ZnSnPSb in Cc by HSE06 -> calculated band-gap energy 0.87 eV